DFT results

Calculations on Zn₂Hg₂STe₃ (space group P3m1, no. 156) with Stillinger-Weber (force field) yield a lowest zone-center optical phonon frequency (negative if imaginary) of 31.44 1/cm.
Calculations on NbW₂Ge₂Si₄ (space group Fmm2, no. 42) with PBEsol yield a lowest zone-center optical phonon frequency (negative if imaginary) of 114.0 1/cm.
With MACE-MPA-0 (machine-learned potential), we obtain for Ta₂MoCo₆Al₃ (space group P4/mmm, no. 123) a lowest zone-center optical phonon frequency (negative if imaginary) of 49.76 1/cm.
Calculations on C₇H₅F₂NO (space group P2₁, no. 4) (pressure: 4 GPa) with r²SCAN+D3(BJ) yield a lowest zone-center optical phonon frequency (negative if imaginary) of 77.28 1/cm.
With AM05, we obtain for HgMg2Te3 (space group Imm2) a lowest zone-center optical phonon frequency (negative if imaginary) of 32.52 1/cm.
Calculations on ScIr2Ga4 (space group R-3m) with MACE-MPA-0 (machine-learned potential) yield a lowest zone-center optical phonon frequency (negative if imaginary) of 64.10 1/cm.
Calculations on ZrMo2 (space group Fd-3m) (on the lattice of ZrCo2) with MACE-MPA-0 (machine-learned potential) yield a lowest zone-center optical phonon frequency (negative if imaginary) of 119.9 1/cm.
Calculations on Cd₇O₃Te₄ (space group R3m, no. 160) with MACE-MPA-0 (machine-learned potential) yield a lowest zone-center optical phonon frequency (negative if imaginary) of -47.10 1/cm.